Relaxed structures from a DFT study of these cases:
- bis(ethylcyclopentadienyl)ruthenium adsorbed on a full inhibitor layer of butyltrihydroxysilane (bound by Si(nBu)(OH)3 → SiC4H11O3* + ½ H2; 5.4 per nm²) on bare Cu(111)
- the reaction Ru(EtCp)2 → C14H17Ru* + H* (by C-H scission; Ru(EtCp)2 = bis(ethylcyclopentadienyl)ruthenium) at a full inhibitor layer of butyltrihydroxysilane (bound by Si(nBu)(OH)3 → SiC4H11O3* + ½ H2; 5.4 per nm²) on bare Cu(111)
- the reaction Ru(EtCp)2 → Ru(EtCp)* + EtCp* (Ru(EtCp)2 = bis(ethylcyclopentadienyl)ruthenium) at a full inhibitor layer of butyltrihydroxysilane (bound by Si(nBu)(OH)3 → SiC4H11O3* + ½ H2; 5.4 per nm²) on bare Cu(111)
- the reaction [C4H11O3Si]H* + Ru(EtCp)2 → [C4H11O3Si]Ru(EtCp)* + EtCpH (Ru(EtCp)2 = bis(ethylcyclopentadienyl)ruthenium) at a full inhibitor layer of butyltrihydroxysilane (bound by Si(nBu)(OH)3 → SiC4H11O3* + ½ H2; 5.4 per nm²) on bare Cu(111)
- bis(ethylcyclopentadienyl)ruthenium adsorbed on a full inhibitor layer of butyltrihydroxysilane (bound by Si(nBu)(OH)3 → SiC4H11O3* + ½ H2; 5.4 per nm²), less one molecule per cell, on bare Cu(111)
- the reaction Ru(EtCp)2 → C14H17Ru* + H* (by C-H scission; Ru(EtCp)2 = bis(ethylcyclopentadienyl)ruthenium) at a full inhibitor layer of butyltrihydroxysilane (bound by Si(nBu)(OH)3 → SiC4H11O3* + ½ H2; 5.4 per nm²), less one molecule per cell, on bare Cu(111)
- the reaction Ru(EtCp)2 → Ru(EtCp)* + EtCp* (Ru(EtCp)2 = bis(ethylcyclopentadienyl)ruthenium) at a full inhibitor layer of butyltrihydroxysilane (bound by Si(nBu)(OH)3 → SiC4H11O3* + ½ H2; 5.4 per nm²), less one molecule per cell, on bare Cu(111)
- the reaction [C4H10O3Si]H* + Ru(EtCp)2 → [C4H10O3Si]Ru(EtCp)* + EtCpH (Ru(EtCp)2 = bis(ethylcyclopentadienyl)ruthenium) at a full inhibitor layer of butyltrihydroxysilane (bound by Si(nBu)(OH)3 → SiC4H11O3* + ½ H2; 5.4 per nm²), less one molecule per cell, on bare Cu(111)

They can include metastable forms and reference structures, such as a clean host or a free molecule. Learned potentials proposed many of the starting structures, and made any amorphous part.

A slab (C42Cu108H95O21RuSi7), relaxed in r2SCAN+rVV10 with the first 54 atoms held:
274
Lattice="13.0813 0 0 -6.5407 11.3288 0 0 0 35" pbc="T T F"
Cu 2.907 0 6
Cu 7.267 0 6
Cu 11.628 0 6
Cu 0.727 1.259 6
Cu 5.087 1.259 6
Cu 9.448 1.259 6
Cu -1.454 2.518 6
Cu 2.907 2.518 6
Cu 7.267 2.518 6
Cu 0.727 3.776 6
Cu 5.087 3.776 6
Cu 9.448 3.776 6
Cu -1.454 5.035 6
Cu 2.907 5.035 6
Cu 7.267 5.035 6
Cu -3.634 6.294 6
Cu 0.727 6.294 6
Cu 5.087 6.294 6
Cu -1.454 7.553 6
Cu 2.907 7.553 6
Cu 7.267 7.553 6
Cu -3.634 8.811 6
Cu 0.727 8.811 6
Cu 5.087 8.811 6
Cu -5.814 10.07 6
Cu -1.453 10.07 6
Cu 2.907 10.07 6
Cu 1.454 0 8.055
Cu 5.814 0 8.055
Cu 10.174 0 8.055
Cu -0.727 1.259 8.055
Cu 3.634 1.259 8.055
Cu 7.994 1.259 8.055
Cu 1.454 2.518 8.055
Cu 5.814 2.518 8.055
Cu 10.174 2.518 8.055
Cu -0.727 3.776 8.055
Cu 3.634 3.776 8.055
Cu 7.994 3.776 8.055
Cu -2.907 5.035 8.055
Cu 1.454 5.035 8.055
Cu 5.814 5.035 8.055
Cu -0.727 6.294 8.055
Cu 3.634 6.294 8.055
Cu 7.994 6.294 8.055
Cu -2.907 7.553 8.055
Cu 1.454 7.553 8.055
Cu 5.814 7.553 8.055
Cu -5.087 8.811 8.055
Cu -0.727 8.811 8.055
Cu 3.634 8.811 8.055
Cu -2.907 10.07 8.055
Cu 1.454 10.07 8.055
Cu 5.814 10.07 8.055
Cu 2.155 1.241 10.131
Cu 6.538 1.237 10.079
Cu 10.902 1.244 10.094
Cu -0.024 2.511 10.125
Cu 4.329 2.522 10.103
Cu 8.693 2.503 10.075
Cu -2.178 3.77 10.089
Cu 2.18 3.76 10.089
Cu 6.526 3.764 10.141
Cu -0.005 5.039 10.088
Cu 4.361 5.019 10.142
Cu 8.702 5.045 10.115
Cu -2.182 6.28 10.138
Cu 2.182 6.295 10.123
Cu 6.519 6.274 10.149
Cu 0.016 7.538 10.134
Cu 4.32 7.504 10.142
Cu 8.712 7.519 10.102
Cu -2.156 8.792 10.105
Cu 2.208 8.793 10.131
Cu 6.54 8.786 10.085
Cu -0.02 10.044 10.072
Cu -4.367 10.055 10.058
Cu 4.326 10.051 10.1
Cu -2.214 11.296 10.098
Cu 2.199 11.31 10.098
Cu 6.514 11.305 10.101
Cu 5.055 1.225 12.02
Cu 9.419 3.784 12.036
Cu -3.598 8.776 12.021
Cu 5.071 8.767 12.038
Cu 0.623 1.25 12.129
Cu 9.414 1.287 12.07
Cu 7.242 2.455 12.139
Cu 0.712 3.746 12.071
Cu -1.441 4.998 12.134
Cu 2.943 5.029 12.099
Cu 7.272 7.556 12.134
Cu 0.758 8.811 12.131
Cu 7.28 10.021 12.07
Cu 5.061 11.242 12.124
Cu 0.732 11.297 12.066
Cu 2.871 2.433 12.176
Cu 11.562 2.497 12.169
Cu 5.058 3.713 12.173
Cu 7.294 4.992 12.186
Cu -3.603 6.303 12.198
Cu 0.743 6.297 12.155
Cu 5.069 6.301 12.212
Cu -1.401 7.571 12.177
Cu -1.462 10.097 12.161
Cu -3.66 11.29 12.152
Cu 2.907 10.062 12.321
Cu 2.841 7.585 12.466
H 1.355 10.101 13.083
O 1.686 4.79 13.598
O 10.181 2.014 13.834
O -4.598 10.495 13.79
O 4.168 10.74 13.949
O -1.241 4.799 14.047
O 0.083 1.005 14.136
O 7.058 2.1 14.147
O 4.971 3.696 14.149
O -1.314 10.497 14.097
O 7.276 7.697 14.182
O 2.537 2.368 14.271
H 5.036 5.022 14.321
O 7.458 5.014 14.316
O 5.199 6.089 14.32
O -3.333 6.435 14.274
O -0.943 7.863 14.347
H -0.007 7.666 14.48
C 2.867 7.744 14.518
H 6.869 8.557 14.528
H 7.678 1.449 14.587
H 0.138 1.904 14.604
H -3.34 7.377 14.605
H 3.735 8.404 14.599
H -3.746 9.47 14.612
H 3.355 1.974 14.691
H 8.301 4.651 14.717
H 3.216 6.725 14.653
H 5.393 10.099 14.671
H 4.923 0.461 14.765
Si 10.197 0.701 14.809
H 9.844 3.274 14.781
Si 1.842 3.762 14.846
H -0.369 3.887 14.767
H 1.718 10.908 14.796
Si 6.7 6.338 14.912
Si -5.67 11.074 14.865
Si 5.752 2.602 15.035
Si -2.375 5.327 15.048
O -3.161 8.851 15.149
Si -1.564 9.249 15.07
O 6.291 9.871 15.079
O 8.601 0.366 15.248
O 4.715 1.342 15.244
O 0.316 3.28 15.251
O 9.639 4.088 15.331
H 1.275 8.951 15.435
C 1.893 8.076 15.656
H 1.213 7.228 15.814
H 3.683 4.787 16.085
H 11.931 1.679 16.221
H 2.632 0.378 16.44
C 11.085 1.015 16.414
C 2.683 4.433 16.35
H -0.611 6.227 16.41
C 1.546 0.259 16.509
H 7.356 3.586 16.562
C -1.663 6.006 16.625
H 11.513 0.051 16.716
H 1.154 1.268 16.683
C 6.351 3.168 16.695
H 2.126 5.32 16.68
C 6.792 6.631 16.734
H -0.213 10.392 16.71
H -2.124 6.977 16.835
H 8.868 7.161 16.794
H 6.415 7.655 16.837
C -0.877 9.521 16.773
C 2.657 8.4 16.934
H 5.725 4.002 17.023
H 4.186 6.795 16.975
H -0.237 8.68 17.06
H 3.259 2.514 17.202
H 8.542 5.518 17.335
H 6.085 5.993 17.267
H 9.901 2.568 17.367
C 8.174 6.549 17.377
C 3.847 7.74 17.363
H 7.026 1.271 17.493
C 2.757 3.437 17.514
C 10.311 1.582 17.609
H 1.792 10.352 17.586
H -1.139 4.234 17.72
C 2.577 9.618 17.678
H -4.811 9.767 17.653
H 6.654 10.433 17.654
H -2.504 10.626 17.695
C -5.369 10.708 17.704
H 9.455 0.945 17.848
C 6.393 2.113 17.804
H 1.739 3.145 17.801
C -1.72 5.146 17.883
C -1.88 9.751 17.906
H 5.393 1.696 17.968
H -2.567 8.899 17.98
H -2.745 4.82 18.093
C 4.555 8.589 18.268
H 4.512 4.204 18.485
C 3.756 9.756 18.471
H -1.115 2.476 18.655
C 3.462 4.02 18.729
H 5.51 8.385 18.729
C 11.229 1.686 18.828
C 8.199 7.055 18.82
H 7.841 8.088 18.823
H 11.815 0.765 18.904
H 7.936 3.107 18.894
H 3.04 5.005 18.924
H -0.123 6.166 18.867
C 1.443 0.083 19.028
H 0.95 1.06 19.008
H 2.513 0.298 19.108
C 6.937 2.705 19.098
C -1.164 5.905 19.08
H 3.995 10.584 19.117
H -1.692 6.864 19.163
H -3.842 7.096 19.162
C -1.133 9.932 19.221
H -0.584 10.877 19.176
Ru 2.754 8.057 19.272
H -0.363 9.157 19.273
H 6.32 3.563 19.38
H 6.345 6.129 19.496
H 3.801 2.143 19.762
C 7.387 6.235 19.811
H 7.803 5.232 19.925
H 7.612 0.858 19.988
C 3.374 3.131 19.96
C 10.498 1.926 20.138
H 9.882 2.826 20.092
H 1.464 5.496 20.149
H 6.439 10.419 20.181
C -5.571 10.632 20.247
C 7.006 1.725 20.255
H 2.334 2.98 20.264
H -0.746 4.192 20.346
H -5.049 9.678 20.34
H 9.831 1.091 20.367
C -1.282 5.144 20.391
H 6.012 1.366 20.533
C 1.877 6.425 20.503
H -2.571 8.957 20.519
C -2 9.89 20.469
H -2.718 10.712 20.494
H -2.328 4.918 20.613
H 0.087 7.757 20.614
H 3.911 3.555 20.811
H 4.048 5.947 20.791
H 7.383 6.707 20.796
C 1.148 7.623 20.751
C 3.238 6.657 20.857
H 11.191 2.04 20.974
H 7.456 2.18 21.141
H 0.877 10.374 21.149
H -0.878 5.709 21.232
H -5.4 11.191 21.171
C 3.339 8.003 21.329
C 2.042 8.608 21.265
H -1.397 9.957 21.377
H 4.242 8.49 21.672
H 2.528 10.635 21.68
C 1.671 9.961 21.773
C 1.207 9.914 23.23
H 0.338 9.261 23.337
H 0.93 10.909 23.585
H 1.995 9.526 23.879

A slab (C28Cu108H77O21Si7), relaxed in r2SCAN+rVV10 with the first 54 atoms held:
241
Lattice="13.0813 0 0 -6.5407 11.3288 0 0 0 30" pbc="T T F"
Cu 2.907 0 6
Cu 7.267 0 6
Cu 11.628 0 6
Cu 0.727 1.259 6
Cu 5.087 1.259 6
Cu 9.448 1.259 6
Cu -1.454 2.518 6
Cu 2.907 2.518 6
Cu 7.267 2.518 6
Cu 0.727 3.776 6
Cu 5.087 3.776 6
Cu 9.448 3.776 6
Cu -1.454 5.035 6
Cu 2.907 5.035 6
Cu 7.267 5.035 6
Cu -3.634 6.294 6
Cu 0.727 6.294 6
Cu 5.087 6.294 6
Cu -1.454 7.553 6
Cu 2.907 7.553 6
Cu 7.267 7.553 6
Cu -3.634 8.811 6
Cu 0.727 8.811 6
Cu 5.087 8.811 6
Cu -5.814 10.07 6
Cu -1.453 10.07 6
Cu 2.907 10.07 6
Cu 1.454 0 8.056
Cu 5.814 0 8.056
Cu 10.174 0 8.056
Cu -0.727 1.259 8.056
Cu 3.634 1.259 8.056
Cu 7.994 1.259 8.056
Cu 1.454 2.518 8.056
Cu 5.814 2.518 8.056
Cu 10.174 2.518 8.056
Cu -0.727 3.776 8.056
Cu 3.634 3.776 8.056
Cu 7.994 3.776 8.056
Cu -2.907 5.035 8.056
Cu 1.454 5.035 8.056
Cu 5.814 5.035 8.056
Cu -0.727 6.294 8.056
Cu 3.634 6.294 8.056
Cu 7.994 6.294 8.056
Cu -2.907 7.553 8.056
Cu 1.454 7.553 8.056
Cu 5.814 7.553 8.056
Cu -5.087 8.811 8.056
Cu -0.727 8.811 8.056
Cu 3.634 8.811 8.056
Cu -2.907 10.07 8.056
Cu 1.454 10.07 8.056
Cu 5.814 10.07 8.056
Cu 2.156 1.231 10.142
Cu 10.894 1.24 10.103
Cu 6.529 1.256 10.084
Cu -0.025 2.5 10.123
Cu 4.331 2.517 10.112
Cu 8.69 2.505 10.088
Cu 2.175 3.746 10.089
Cu 10.892 3.762 10.092
Cu -0.022 5.028 10.086
Cu 4.36 5.014 10.14
Cu 8.699 5.049 10.126
Cu 2.176 6.265 10.069
Cu 0.002 7.521 10.102
Cu 4.365 7.513 10.078
Cu 8.717 7.525 10.118
Cu -2.149 8.796 10.122
Cu 2.198 8.825 10.088
Cu 6.559 8.79 10.089
Cu -4.357 10.055 10.067
Cu -0.021 10.058 10.075
Cu 4.352 10.058 10.08
Cu -2.209 11.292 10.122
Cu 2.195 11.318 10.112
Cu 6.517 11.304 10.113
Cu 6.525 3.763 10.162
Cu -2.189 6.278 10.151
Cu 6.533 6.272 10.152
Cu 5.054 1.226 12.048
Cu 9.397 3.786 12.047
Cu 5.093 8.769 12.032
Cu 0.621 1.243 12.148
Cu 9.398 1.278 12.103
Cu 0.686 3.736 12.063
Cu -1.463 4.992 12.145
Cu 2.919 5.031 12.098
Cu 0.751 6.292 12.119
Cu 2.902 7.557 12.07
Cu -3.575 8.781 12.051
Cu 0.782 8.798 12.063
Cu -5.779 10.025 12.084
Cu 5.068 11.241 12.14
Cu 0.74 11.289 12.052
Cu 2.856 2.442 12.175
Cu 7.227 2.461 12.185
Cu 11.543 2.486 12.161
Cu 5.04 3.725 12.189
Cu 7.269 5.009 12.215
Cu -3.615 6.309 12.231
Cu 5.048 6.31 12.184
Cu -1.388 7.554 12.18
Cu 7.279 7.562 12.158
Cu 2.909 10.022 12.235
Cu -1.407 10.082 12.213
Cu -3.639 11.281 12.184
O 1.596 4.842 13.585
O 10.08 1.858 13.913
O -4.523 10.491 13.857
O 4.098 10.571 13.896
O -1.395 4.672 14.053
O -0.936 10.389 14.149
O 0.089 0.981 14.161
O 7.07 2.226 14.244
O 4.884 3.739 14.154
O 7.162 7.71 14.206
O 2.481 2.442 14.278
H 4.823 5.156 14.333
O 4.978 6.195 14.326
O 7.276 5.083 14.361
O -3.381 6.425 14.351
H 0.098 7.408 14.448
O -0.818 7.7 14.363
H 7.58 1.453 14.61
H 0.105 1.886 14.624
H 3.292 2.005 14.65
H 6.842 8.604 14.566
H 1.432 10.78 14.61
H 5.037 0.419 14.711
H -3.265 7.349 14.684
H -3.482 9.525 14.73
H 5.444 10.079 14.694
Si 10.031 0.478 14.78
H 9.637 3.173 14.789
H -0.472 3.837 14.764
Si 1.754 3.822 14.845
H 8.097 4.669 14.76
Si 6.493 6.4 14.935
Si -5.614 11.087 14.901
Si 5.664 2.638 15.025
O 8.412 0.148 15.119
O 4.694 1.3 15.063
Si -2.512 5.208 15.07
Si -1.27 9.142 15.105
O 6.328 9.898 15.133
O 0.252 3.272 15.247
O -2.896 8.9 15.241
O 9.43 4.024 15.281
H 3.515 4.981 16.118
C 2.497 4.643 16.331
H 2.686 0.53 16.399
H 11.647 1.391 16.369
C 1.619 0.315 16.531
C 10.835 0.659 16.453
H 1.91 5.566 16.459
H -0.748 6.036 16.486
H 1.147 1.284 16.742
C -1.785 5.746 16.696
H 0.289 10.063 16.741
H 4.777 11.033 16.69
C 6.021 3.132 16.781
H 7.006 3.613 16.819
C 6.536 6.673 16.763
H 8.545 7.449 16.764
H 0.213 8.322 16.848
C -0.413 9.221 16.759
H 6.045 7.641 16.934
H -2.284 6.665 17.026
H 5.298 3.898 17.08
H 8.446 5.742 17.165
H 5.926 5.926 17.277
C 7.962 6.713 17.328
H 6.649 1.183 17.512
H 9.497 2.038 17.469
H 3.031 2.913 17.525
H -1.288 3.807 17.52
C 9.931 1.043 17.629
C 2.446 3.836 17.63
H -4.547 9.806 17.616
H 9.087 0.347 17.694
C -5.12 10.732 17.744
H 4.96 1.545 17.794
C 5.962 1.99 17.801
H 1.415 3.514 17.822
C -1.786 4.73 17.841
H 6.909 10.434 17.824
H -2.117 8.596 17.959
C -1.295 9.32 18.009
H -1.773 10.307 18.048
H 10.266 4.447 18.096
H 3.993 4.928 18.649
C 2.958 4.615 18.837
H -0.056 5.555 18.798
C 8.035 7.059 18.813
C 10.706 1.022 18.943
H 11.547 1.72 18.866
H 2.38 5.541 18.938
C 1.843 0.1 19.035
H 2.904 0.373 18.96
H 7.487 7.99 18.987
H 11.152 0.028 19.069
H 1.295 1.047 19.115
C -1.085 5.292 19.074
H -4.001 7.267 19.074
C 6.301 2.466 19.208
H 7.343 2.798 19.225
H -0.011 8.102 19.214
C -0.498 9.081 19.285
H 0.315 9.815 19.341
H 5.699 3.353 19.436
H -1.571 6.233 19.354
H 6.454 5.74 19.522
H 8.069 5.038 19.594
C 7.503 5.965 19.727
H 3.445 2.877 20.036
H -0.569 3.411 20.023
H 6.659 0.51 20.071
H 9.413 2.353 20.062
C 2.883 3.81 20.126
C 9.859 1.36 20.158
H -4.366 9.661 20.247
H 9.042 0.644 20.277
H 5.021 1.109 20.308
C 6.072 1.408 20.275
C -1.072 4.35 20.267
C -4.931 10.594 20.285
H 1.849 3.549 20.362
H 7.092 10.338 20.39
H -2.123 8.366 20.526
C -1.35 9.14 20.543
H -2.088 4.104 20.584
H -1.855 10.103 20.633
H 7.578 6.253 20.777
H 3.291 4.364 20.974
H 10.448 1.351 21.077
H -0.554 4.793 21.12
H -4.628 11.131 21.186
H 6.348 1.768 21.268
H -0.751 8.99 21.444
